First-principles data

crystal & space group & theory & remark & magnetic moment [μ_B/atom] \\
\hline
Ti3WRu4 & Im-3m & DFT (r2SCAN) & - & 0.00 \\
sodium zinc tin sulfide (Na$_2$ZnSnS$_4$) & #82 & r²SCAN+rVV10 & - & 0.00 \\
intermetallic Dy$_2$Pd$_3$Ga$_5$ & #72 & DFT (r2SCAN) & 4f moments left out & 0.00 \\
NaCl-type sodium hydride & - & DFT (r2SCAN) & - & 0.00 \\
CuScS2 & P21/m & DFT (r2SCAN) & - & 0.00 \\
intermetallic LiMg$_2$Hg$_2$Al & #51 & DFT (r2SCAN) & - & 0.00 \\
LiLaGe2 & Pnma & DFT (r2SCAN) & - & 0.00 \\
Ge$_2$TeO$_6$ & #162 & DFT (r2SCAN) & - & 0.00 \\
intermetallic LiZrRuSn & #216 & DFT (r2SCAN) & - & 0.00 \\
AlVO4 & P3121 & DFT-PBEsol & - & 0.00 \\
LaZnAsTe & #160 & r²SCAN+rVV10 & - & 0.00 \\
Tl2Se2S & Cmc21 & r²SCAN+rVV10 & - & 0.00 \\
barium molybdate & #143 & DFT (r2SCAN) & - & 0.00 \\
sodium hafnium fluoride (NaHfF$_5$) & #63 & DFT (r2SCAN) & - & 0.00 \\
iridarsenite (iridium diarsenide) & - & DFT (r2SCAN) & - & 0.00 \\
cobalt diarsenide & #14 & DFT (r2SCAN) & - & 0.00 \\